First-principles data

formula; system; theory; remark; quadrupole coupling C_Q of ⁶⁷Zn [MHz]
amorphous InGaZnO4 (cooled at 3 K/ps); "Zn atom (bonded to 4 O; 3.23 Å from the defect) at interstitial H (charge -1; as H on metal; nearest metals Zn at 1.7 Å, Zn at 1.9 Å, In at 2.2 Å, Ga at 2.7 Å and Ga at 3.1 Å)"; HSE06 on r²SCAN geometries; "such values missed their lab check; a learned potential made the glass; usually not the lowest form at this charge; includes a lasting rearrangement of the glass"; -20.8